Calculated properties

| compound | symmetry | system | theory | result |
|---|---|---|---|---|
| PtSnS4 | C2/m | keeping the SnPtSe4 lattice | rev-vdW-DF2 | VRH shear modulus G 18.54 GPa; aggregate Young's modulus Y (VRH) 41.58 GPa; Hill-averaged Poisson ratio 0.121 |
| PtSnSr2O6 | Fm-3m | - | DFT-PBEsol | VRH shear modulus G 84.09 GPa; aggregate Young's modulus Y (VRH) 215.3 GPa; C11 335.2 GPa; C12 77.29 GPa; C44 62.74 GPa; Hill-averaged Poisson ratio 0.280 |
| MnNaAs | P4/nmm | at p = 4.5 GPa | PET-OMat-S (machine-learned potential) | VRH shear modulus G 31.56 GPa; aggregate Young's modulus Y (VRH) 81.08 GPa; C11 97.59 GPa; C12 46.68 GPa; C13 45.42 GPa; C33 94.54 GPa |
| LiTlO | Pmmn | - | DFT-PBEsol | VRH shear modulus G 12.42 GPa; aggregate Young's modulus Y (VRH) 33.13 GPa; Hill-averaged Poisson ratio 0.333; speed of sound (longitudinal, polycrystalline) 2.531 km/s; transverse acoustic velocity v_T in polycrystalline form 1.265 km/s |